1. cubic Eu₂Pd₆Cu (Fm3̄m): r2SCAN density 10.10 g/cm³, cohesive energy 4.13 eV/atom, states at Fermi level 1.36 per eV per atom